Simulation summary

| Formula | Symmetry | Theory | Remark | Magnetization M [μ_B/atom] |
|---|---|---|---|---|
| Ga4NdNaSe8 | Fddd | r2SCAN+rVV10 | 4f moments left out | 0.00 |
| Li5SbTe | P4/mmm | HSE06+D3 | - | 0.00 |
| MgSi2B12 | Cm | r²SCAN | - | 0.00 |
| YCaSiBO6 | Cm | r²SCAN | - | 0.00 |
| Ta4Hf2C5 | P3_112 | r²SCAN | - | 0.00 |
| ThTl2Te3 | Pnma | r2SCAN+rVV10 | - | 0.00 |
| Cu4Nb5Si4 | I4/m | r²SCAN | - | 0.00 |
| ThMg35B72 | P6/mmm | r²SCAN | - | 0.00 |
| YFeB2 | Pnma | r²SCAN | - | 0.00 |
| Zr4Tc7Ge6 | Im-3m | r²SCAN | - | 0.00 |
| V4Sc2AgKO14 | Pc | HSE | - | 0.00 |
| Ti2VN3 | C2/m | revTPSS | - | 0.00 |